DFT results

the gas-phase ion-pair formation e⁻ + n-C5H12 → CH3CHCH2CH2CH3⁺ + H⁻ + e⁻, parent molecule: pentane
functional: PBE0-D3(BJ)//ωB97X-D3(BJ)
remark: not checked against measurements
thermochemical threshold E_th(0 K): 10.45 eV

surface reaction CH₂CH_ads → C₂H₂_ads + H_ads on single-crystal Ir(211)
functional: RPBE//rev-vdW-DF2
remark: not checked against measurements
Δ_rE for separately adsorbed species: -0.08 eV

gas-phase reaction V(NtBu)(NEt2)3 → V(NtBu)(NEt2)2 + NEt2
functional: a collision-limit estimate on r²SCAN-D4//PBE0-D3(BJ)
remark: not checked against measurements
log10(k∞,max/s⁻¹) at 200 °C: -9.2
log10(k∞,max/s⁻¹) at 300 °C: -3.8
log10(k∞,max/s⁻¹) at 400 °C: -0.1

TS of the ligand exchange Ir(CH₂CHCH₂)(CO)₃(g) + Si₂H₆(g) → IrH(CO)₃(g) + CH₂CHCH₂SiH₂SiH₃(g), step 2 of 2 along the singlet reaction coordinate
functional: ωB97X-D3(BJ)
r(Si–C) for the bond made in the reaction: 2.12 Å
Mayer bond order of the Si–C bond formed in the reaction: 0.75

cubic C (Fd3̄m), substitutional iodine, charge state +1
functional: PBEsol (partly with r²SCAN force constants) + T-matrix
remark: not checked against measurements; from a small supercell, whose images affect the defect strongly; the force constants are rough
resonance frequency for phonon scattering: 5.4 THz

a-InZnO (In:Zn = 2:1), Zn atom (bonded to 4 O at 1.87 to 2.06 Å), pristine, quenched model 1
functional: HSE06 on r²SCAN geometries
remark: such values missed their lab check; a learned potential made the glass
⁶⁷Zn quadrupole coupling constant (C_Q): -28.3 MHz

melt-quenched amorphous InGaZnO₄ (quench rate 270 K/ps), In atom (neighbours O at 2.09, 2.16, 2.21, 2.24 and 2.25 Å; H at 1.97 Å; nearest metal In at 3.19 Å; 1.97 Å from the defect) at an O vacancy holding one H (charge 0; as H on metal; the missing O was bonded to 2 In and 1 Ga; nearest metals In at 2.0 Å, Zn at 2.2 Å, Zn at 2.6 Å, Zn at 2.7 Å and Ga at 2.9 Å)
functional: HSE06 on r²SCAN geometries
remark: not checked against measurements; a learned potential made the glass; it may ionize in a larger cell; this method's Ga and In couplings were 30 to 70% too small in two measured radicals; the isotropic part lacks core polarization
isotropic part of the ¹¹⁵In hyperfine tensor: 30.6 MHz
weakest principal hyperfine coupling to the indium-115 nucleus: 25.0 MHz
second-strongest principal hyperfine coupling to the indium-115 nucleus: 25.9 MHz
¹¹⁵In HFCC (largest-magnitude principal component): 41.0 MHz

4H-SiC (P6₃mc), missing carbon atom adjacent to a silicon-on-carbon antisite, 4H polytype, charge +2, on the C site with 4 Si at 1.89 Å, atom: C with 4 Si at 1.81 to 1.94 Å, 3.1 Å from the defect
functional: DFT (r2SCAN)
remark: leaves out electrons in basins with no nucleus
ground-state q_Bader(C): -2.71 e
change in C Bader charge relative to the perfect crystal: 0.02 e

clean Ru(0001), reaction [C2H5O]* + Ru(PhEt)(Et-chd) → [C2H5O]Ru(PhEt)* + Et-chd (Ru(PhEt)(Et-chd) = (1-ethyl-1,4-cyclohexadiene)(ethylbenzene)ruthenium) at a full inhibitor layer of ethanol (bound by EtOH → C2H5O* + ½ H2; 5.7 per nm²), less one molecule per cell,, simulation cell cross-section 1.57 nm²
functional: r²SCAN+rVV10
remark: not checked against measurements; from a constrained structure, not a true saddle; the true top may be higher
TS energy relative to separated reactants: 2.16 eV
activation energy E_a referenced to the adsorbed state: 2.82 eV

one Pd atom on free-standing monolayer 1H-MoS2 with O in place of one S of the upper face, where it lands from below
functional: r²SCAN+rVV10
remark: this method missed its lab check
height relative to the layer mid-plane (negative below): -2.84 Å

HfBr₄ on an a-Si₃N₄ slab with 4.3 NH₂ and 4.3 NH per nm², coverage 0.86 × 10¹⁴ cm⁻², molecular state
functional: HSE06-D3//r²SCAN+rVV10
remark: not checked against measurements; one small patch, and a learned potential made the glass; the surface is metastable, as it has a lower form; at best metastable, as a reacted form is lower in r2SCAN+rVV10
binding energy to the surface (negative if bound): -2.45 eV

SiCl3CH2CHCH2 adsorbed on Si-terminated MnP-type RhSi(011) (axes b < a < c)
functional: detailed balance with unit sticking on optB88-vdW//rev-vdW-DF2
remark: the same calculation in rev-vdW-DF2 missed its lab check on binding energies
log10 k_des(200 °C) in s⁻¹: 6.7
log10 k_des(300 °C) in s⁻¹: 8.9
log10 k_des(400 °C) in s⁻¹: 10.4

Cl substituting for Al at the metastable Σ5 (310)[001] symmetric tilt grain boundary in θ-CuAl₂, solute concentration at the boundary of 1 atom/0.91 nm²
functional: DFT (PBEsol)
remark: not checked against measurements; a lower structure may exist
Rice-Wang strengthening energy per solute atom (positive = strengthening, negative = embrittling), solute in its most stable site on either fracture surface: -1.59 eV

amorphous 4:1:1 indium-gallium-zinc oxide, Zn atom (bonded to 4 O; 2.48 Å from the defect) at interstitial H (charge -1; as a hydroxyl; nearest metals In at 2.4 Å, Zn at 2.5 Å, In at 2.5 Å, In at 2.8 Å and In at 2.9 Å)
functional: DFT (r2SCAN)
remark: such values missed their lab check; a learned potential made the glass; metals trap two of the electrons, and in HSE06 such forms are almost never as stable as charge +1; includes a lasting rearrangement of the glass
⁶⁷Zn quadrupole coupling constant (C_Q): 32.1 MHz
electric-field-gradient (EFG) asymmetry η: 0.78

amorphous In-Zn oxide (In:Zn = 1:2), O atom (bonded to 2 In and 2 Zn at 1.99 to 2.24 Å), defect-free, quenched sample 1
functional: HSE06 on r²SCAN geometries
remark: such values missed their lab check; a learned potential made the glass
electric quadrupole coupling constant C_Q of the O-17 nucleus: -2.94 MHz

Ge(100)-(2×1):H,OH with one of each on every dimer and all OH along the same edge of the row, C atom (in C9H24HfN3; bonded to 3 H and N; one of 3 alike) of the adsorbed product of the step O-H* + Hf(NEtMe)4 → O-Hf(NEtMe)3* + HNEtMe, θ = 0.78 nm⁻²
functional: r²SCAN on r²SCAN+rVV10 geometries
remark: the product may have lower forms
ground-state partial charge on C from Bader analysis: 0.40 e
atoms-in-molecules (AIM) charge on C with the core vacancy present and its charge counted: -0.73 e
extra electrons in the adsorbate's Bader volumes with the core hole relative to the ground state (overestimate of charge transfer): 0.12
range (max − min) of C 1s shifts over like atoms in the initial-state approximation: 0.08 eV